Calculated properties

| Compound | Symmetry | Case | Method | Result |
|---|---|---|---|---|
| TiMo2C2 | R-3m, No. 166 | - | r²SCAN with the coupling to phonons | Sommerfeld coefficient γ in r2SCAN 12.79 mJ/(mol K²) |
| GaAl(BO3)2 | R-3, No. 148 | temperature: 300, grain: 20, mass of: Ga, mass: 45.0 | Boltzmann equation in r²SCAN, with Ga's mass set to 45 | mean lattice thermal conductivity in grains of 20 nm at 300 K by the Boltzmann equation in r2SCAN, with one element's mass changed 9.93 W/(m K) |
| SnGe2Te4 | R-3m, No. 166 | - | rev-vdW-DF2 | formation energy -0.11 eV/atom |
| MgTi2NbN4 | Cmmm | - | r²SCAN | density 5.65 g/cm³; energy above competing phases 91 meV/atom; cohesive energy 6.15 eV/atom; states at Fermi level 0.39 per eV per atom |
| KNaSn2Cl6 | R3, No. 146 | - | r²SCAN+rVV10 | magnetic moment 0.00 μB/atom |
| GeS2 | Cmc21, No. 36 | - | r²SCAN+rVV10 | magnetic moment 0.00 μB/atom |
| Ag2CdSnO4 (111) | C2/m, No. 12 | - | r²SCAN | ionization potential 5.46 eV |
| Al3V8(BO3)11 | R32 | temperature: 300 | Boltzmann equation in r²SCAN | mean width of the phonons, as a share of their frequency, at 300 K by the Boltzmann equation in r2SCAN 0.80 %; share of the lattice thermal conductivity that is tunnelling between modes at 300 K by the Boltzmann equation in r2SCAN 7.28 % |